DFT results

Formula	Space group	Case	Functional	Net spin on the atom (in its Voronoi cell) [electrons]
monoclinic hafnium oxide	P21/c	Pd replacing Hf, charge +2, spin 1, about C1 symmetry, nucleus: Hf with 7 O at 2.02 to 2.28 Å, 4.11 Å from the atom with the most spin	PBEsol on HSE06 geometries	-0.008
4H-silicon carbide	-	vanadium replacing Si complexed with P replacing Si, 4H polytype, charge +1, spin 1/2, on the quasi-cubic site of Si and the quasi-cubic site of Si, about C1 symmetry, nucleus: Si with 4 C at 1.88 to 1.89 Å, 3.06 Å from the atom with the most spin	PBEsol on HSE06 geometries	0.010